| crystal | space group | functional | theoretical Eg [eV] |
|---|---|---|---|
| Sc8Co2Bi | C2/m | r²SCAN | 0.00 |
| C7H5N5 | P21/m, no. 11 | HSE | 4.33 |
| K2TlBO3 | Pmmn | HSE | 3.49 |
| Y2MnPdO6 (yttrium manganese palladium oxide) | P21/c, no. 14 | HSE | 1.74 |